Computed values

With PBE+D4, we obtain for tetragonal Rb₄SrMgZn₂F₁₂ [I4/mmm, tetragonal] a formation energy of -2.94 eV/atom.
Calculations on orthorhombic Hf₂ZrTiN₄ [Cmmm, orthorhombic] with PET-MAD-S 1.6 (machine-learned potential) yield a formation energy of -1.94 eV/atom.
Calculations on GaAl5 [C2/m] with PBE+rVV10L (remark: doubtful: it includes the strain energy of another functional's geometry) yield a formation energy of 0.01 eV/atom.
With r²SCAN+rVV10, we obtain for rhombohedral SnBiSbTe₄ [R3m, rhombohedral] (remark: doubtful: it includes the strain energy of another functional's geometry) a formation energy of -0.22 eV/atom.
With PBE, we obtain for HfZrO4 [I41/a] (remark: doubtful: it includes the strain energy of another functional's geometry) a formation energy of -3.40 eV/atom.
Calculations on monoclinic WSnTe₃Se [C2/m, monoclinic] with r2SCAN yield a formation energy of -0.10 eV/atom.
With PBE+D2, we obtain for monoclinic MgZnSi₂N₄ [Pc, monoclinic] (remark: doubtful: it includes the strain energy of another functional's geometry) a formation energy of -1.10 eV/atom.
With r²SCAN+rVV10, we obtain for NbWS2Se2 [Pm] (remark: doubtful: it includes the strain energy of another functional's geometry) a formation energy of -0.95 eV/atom.
Calculations on ZrVCoSi2 [I-4m2] with LDA (remark: doubtful: it includes the strain energy of another functional's geometry) yield a formation energy of -0.62 eV/atom.
Calculations on MoIr [R-3m] with RPBE (remark: doubtful: it includes the strain energy of another functional's geometry) yield a formation energy of -0.09 eV/atom.
Calculations on HfSnO4 [I41/amd] with LAK yield a formation energy of -2.72 eV/atom.
With PBE+D3, we obtain for rhombohedral Mg₈As₄Br₃Cl [R3̄m, rhombohedral] a formation energy of -1.01 eV/atom.